Calculations on cubic Nb3Ru (space group Fm-3m) with r²SCAN yield a cell volume per atom of 17 Å^3/atom.

Calculations on rhombohedral Ba2STe (space group R-3m) with LDA yield a cell volume per atom of 36 Å^3/atom.

Calculations on thortveitite (Sc2Si2O7) (space group C2/m) (+2.4% biaxial strain in the (001) plane, other dimensions held) with PBEsol yield a strain energy Es of 14.57 meV atom⁻¹ and a mean biaxial stress (tension positive) of 8.089 GPa.

With PBEsol, we obtain for cubic Ag3Ga (space group Pm-3m) ((111) plane strained biaxially by +1.6%, remaining dimensions unchanged) (remark: without LO-TO splitting) a highest optical phonon frequency at Γ of 159 cm^-1.

Calculations on monoclinic Br2O2Sr2Zn (space group C2/m) with r2SCAN+D3(BJ)-ATM yield a conduction-band effective mass of 0.38 mₑ.

With LDA, we obtain for trigonal Cu2Ga2ScY (space group P-3m1) (at 3 GPa) a mean density of states in a window of roughly ±0.2 eV centred on EF of 0.505 states/eV per atom.

Calculations on orthorhombic Ga2Rh2Y (space group Fmmm) with r²SCAN yield a mean density of states in a window of roughly ±0.4 eV centred on EF of 0.448 states/eV per atom.

With r²SCAN, we obtain for hexagonal AsTa (space group P-62m) a theoretical density of 10.68 g/cm^3, an avg. NN distance rNN of 2.521 Å, a length of lattice vector a of 6.465 Å, a c of 3.298 Å and an average distance from the As site to its 5 nearest neighbors of 2.577 Å.

Calculations on B3AlAsSb3 (space group P3m1) with PET-OMAD-S (machine-learned potential) yield a cell volume per atom of 19 Å^3/atom.

With r²SCAN, we obtain for tetragonal F4Fr2Zn (space group I4/mmm) a static dielectric constant κ of 10.

Calculations on CsGeP (space group P3m1) with PET-OMat-S+D3(BJ) (machine-learned potential) yield an E_f of -0.3 eV/atom.

With r²SCAN, we obtain for Na2SnO3 (space group C2/c) a theoretical density of 4.034 g/cm^3, an avg. NN distance rNN of 2.079 Å, a length of lattice vector a of 10.04 Å, a lattice constant b of 6.811 Å, a c of 5.749 Å and a conventional unit cell angle β of 117.0 °.

Calculations on trigonal Ca2MgSe3 (space group P-3m1) with evGW0@PBEsol yield a calculated VBM–CBM gap of 3.9 eV.

Calculations on cubic As4S8Si (space group F-43m) (at 2 GPa) with r²SCAN yield a lowest zone-center optical phonon frequency (negative if imaginary) of 52.62 cm^-1, a one-third of the trace of the high-frequency dielectric tensor of 10.30, a long-wavelength index of refraction (isotropic average) of 3.210 and a linear birefringence (e-ray index minus o-ray index) of 0.000.

With PBEsol, we obtain for monoclinic GeSiTi2 (space group Pm) a cell volume per atom of 15 Å^3/atom.

With r²SCAN, we obtain for TiZrGe2As2 (space group P4mm) a calculated VBM–CBM gap of 0.0 eV.

With PET-OMAD-S (machine-learned potential), we obtain for trigonal Al3TaTi2 (space group P-3m1) an elastic modulus C44 of 47.32 GPa, a polycrystalline Poisson's ratio ν (Hill average) of 0.289, a longitudinal sound speed in the polycrystalline material of 5.680 km s⁻¹, an isotropic aggregate VS of 3.096 km s⁻¹ and a Debye temperature from elastic constants of 407.8 K.

With HISS, we obtain for LaCu2HgSi (space group I4mm) (on the lattice of LaZn2HgSi) a mean density of states in a window of roughly ±0.2 eV centred on EF of 0.372 states/eV per atom.

With r²SCAN, we obtain for cubic Mg4O8SiSn (space group F-43m) a theoretical density of 4.262 g/cm^3, an avg. NN distance rNN of 1.868 Å, a length of lattice vector a of 8.338 Å, an average distance d_avg from Si to the 4 nearest atoms of 1.690 Å and an average distance d_avg from Sn to the 4 nearest atoms of 1.938 Å.

With r²SCAN, we obtain for AgInSnTeSe3 (space group P1) a conduction-band effective mass of 0.14 mₑ.

With PBEsol, we obtain for Ba4SSe3 (space group Cmmm) a bulk modulus of 42 GPa.

Calculations on Sn4Ge3Si3 (space group Imm2) with r²SCAN yield a mean density of states in a window of roughly ±0.2 eV centred on EF of 0.028 states/eV per atom.

Calculations on ScRh3B2 (space group P6/mmm) (on the lattice of YRh3B2) with r²SCAN (remark: doubtful) yield a lowest zone-center optical phonon frequency (negative if imaginary) of -33.33 cm^-1.

Calculations on hexagonal B4CaTi (space group P6/mmm) with SevenNet-0 (machine-learned potential) (remark: without LO-TO splitting) yield a highest optical phonon frequency at Γ of 813 cm^-1.